Si, substitutional Cu atom (Cu_Si), charge -2, spin 1/2, about Cs symmetry, nucleus: Si with 4 Si at 2.36 to 2.37 Å, 3.94 Å from the atom with the most spin, mean of 2 alike | DFT-HSE06 | net unpaired spin inside the atomic Voronoi polyhedron 0.027 electrons | N_s↑ − N_s↓ in the atom's PAW sphere 0.003 electrons | integrated p spin density inside the atomic PAW sphere 0.010 electrons | integrated d spin density inside the atomic PAW sphere 0.001 electrons